| formula | space group | case | functional | remark | result |
|---|---|---|---|---|---|
| Cu2ZrTe3 | C2/m | - | PBEsol | - | DOS within ~0.4 eV of E_F 0.152 states/eV per atom |
| FeRh5Pt4 | P4/mmm | (110) facet, 7.7 Å thick film | r2SCAN | not the ground state | magnetization M 0.60 Bohr magnetons per atom |